Simulation summary

[PBE+U] ordered ZnSe0.5Te0.5 [P3m1], +3% (0001) biaxial strain: lowest optical phonon at the zone centre (negative if imaginary) = 50.42 cm⁻¹
[PBEsol] 2H-SiC [P63mc], -1% uniaxial strain along [0001]: lowest optical phonon at the zone centre (negative if imaginary) = 252.8 cm⁻¹
[PET-MAD-S 1.6 (machine-learned potential)] B2 NiAl [Pm-3m], +1.6% biaxial strain in the (110) plane: lowest optical phonon at the zone centre (negative if imaginary) = 274.0 cm⁻¹
[LDA] ordered Ge0.875Si0.125 [Pmm2]: lowest optical phonon at the zone centre (negative if imaginary) = 76.95 cm⁻¹
[SevenNet-0+D3(BJ) (machine-learned potential)] GaN6Sc5 [C2/m]: lowest optical phonon at the zone centre (negative if imaginary) = 130.8 cm⁻¹
[r2SCAN] Au2Hf [I4/mmm], at 4 GPa: lowest optical phonon at the zone centre (negative if imaginary) = 100.6 cm⁻¹
[PET-OMat-S (machine-learned potential)] IrPd2NiSi2 [P3m1]: lowest optical phonon at the zone centre (negative if imaginary) = 100.3 cm⁻¹
[MACE-MPA-0 (machine-learned potential)] W2MoN3 [Amm2]: lowest optical phonon at the zone centre (negative if imaginary) = 114.3 cm⁻¹
[PBEsol] ordered AlP0.5Sb0.5 [P3m1], uniaxially strained by -1.5% along [11-20]: lowest optical phonon at the zone centre (negative if imaginary) = 61.57 cm⁻¹
[vdW-DF-cx] O3-lithium cobalt oxide, uniaxially strained by +0.5% along [0001]: lowest optical phonon at the zone centre (negative if imaginary) = 281.2 cm⁻¹
[PBE+D3(BJ)] ordered Hf0.5Zr0.5S2 [P-3m1], at 2 GPa: lowest optical phonon at the zone centre (negative if imaginary) = 37.38 cm⁻¹
[PBEsol] Mg3S3SeZn [Pmm2], -3% (001) biaxial strain: lowest optical phonon at the zone centre (negative if imaginary) = 47.45 cm⁻¹, mean electronic relative permittivity = 4.757, long-wavelength refractive index (mean over directions) = 2.181